Compound	Space group	Case	Theory	Density of states within about 0.4 eV of the Fermi level [states/eV per atom]
tetragonal YSc2InN	P4/mmm	neutral In-site vacancy, calculated in a cell of 30 atoms	HSE06	0.531